Computed values

Crystal; Symmetry; System; Functional; Remark; ³¹P isotropic hyperfine interaction a_iso [MHz]; Anisotropic part of the ³¹P hyperfine tensor, (A∥ − a_iso)/2 [MHz]
zinc-blende GaP; F-43m; Si on Ga's site next to a vacancy of Ga, charge 0, spin 1, about Cs symmetry, nucleus: P with 4 Ga at 2.36 to 2.38 Å, 3.85 Å from the atom with the most spin, mean of 2 alike; PBEsol on HSE06 geometries; "the isotropic part lacks core polarization; in a test radical the isotropic part was over 25% off the all-electron value"; 16.0; 9.27